First-principles data

LDA predicts that NaMo6Se8 (R-3) has a magnetization M of 0.00 μ_B/atom.